First-principles data

formula, system, functional, shortest bond length Ti-O [Å], longest bond length Ti-O [Å]
bare rutile TiO2(110), surface Ti atom (bonded to 5 O; 1.4 Å below the surface's top heavy atom; one of 6 alike), r2SCAN+rVV10, 1.80, 1.94